Simulation summary

Crystal	Symmetry	System	Functional	Result
TaRu5	C2/c	-	HSE06	density of states within about 0.4 eV of the Fermi level 0.771 states/eV per atom
Mo2V2S5Te3	Cm	antimony substituting for tellurium (site 3 of 3), 1 in 6	HSE03	density of states within about 0.4 eV of the Fermi level 0.347 states/eV per atom
La3Pt2NiZn3	P-62m	-	mBEEF	density of states within about 0.4 eV of the Fermi level 0.638 states/eV per atom
Sc2Ag3	I4/mmm	neutral N interstitial, 25-atom cell	HSE06	density of states within about 0.4 eV of the Fermi level 0.451 states/eV per atom
Co3Si	Pm-3m	neutral cobalt vacancy defect, 32-atom cell	r2SCAN	density of states within about 0.4 eV of the Fermi level 0.783 states/eV per atom; spin polarisation near the Fermi level -44.81 %; net spin moment of the cell 33.97 μB; largest spin moment on one atom 1.643 μB
Pt2Sn3	P63/mmc	Ag substituting for Pt, 8.33% Ag	AM05	density of states within about 0.4 eV of the Fermi level 0.320 states/eV per atom
La2Zn3Ga2	C2/m	-	BEEF-vdW	density of states within about 0.4 eV of the Fermi level 0.626 states/eV per atom
Pt4PdCu7	P-3m1	-	HSE06	density of states within about 0.4 eV of the Fermi level 0.287 states/eV per atom
Sc6P2As3Sb	C2/m	-	MS-B86bl	density of states within about 0.4 eV of the Fermi level 0.145 states/eV per atom
Cu2Sb-type MnAlGe	P4/nmm	lead substituting for germanium, 1 in 8	PBEsol	density of states within about 0.4 eV of the Fermi level 0.533 states/eV per atom; spin polarisation near the Fermi level -36.48 %; net spin moment of the cell 13.91 μB; largest spin moment on one atom 1.928 μB
HfOsP	P31m	S substituting for P (next to 6 Hf and 3 Os), 1 in 9	SCAN+rVV10	density of states within about 0.4 eV of the Fermi level 0.402 states/eV per atom
Hf2ZrO	Pnna	-	MS1	density of states within about 0.4 eV of the Fermi level 0.460 states/eV per atom